Calculated properties

sodium thallium niobium oxide (Na2TlNbO4) (I-42m) | r2SCAN | volume: 16.4 Å³/atom
intermetallic TaIr2 (Fd-3m) | SevenNet-l3i5 (machine-learned potential) | volume: 15.9 Å³/atom
intermetallic WNb (Cmm2) | r2SCAN | volume: 16.8 Å³/atom
B20 FeSi, uniaxial strain ∥ [110]: -1.5% | PBEsol | volume: 10.7 Å³/atom